{"compound": "gaseous TaCpCl4", "system": "name: tetrachloro(cyclopentadienyl)tantalum", "method": "ωB97X-D3(BJ)", "max ∠(Cl–Ta–Cp) [°]": 110}